Calculated properties

monoclinic Pb$_2$TiF$_8$ (#12); r²SCAN; average volume per atom: 16.0 Å3/atom
monoclinic YPdCu (#12); r²SCAN; average volume per atom: 18.6 Å3/atom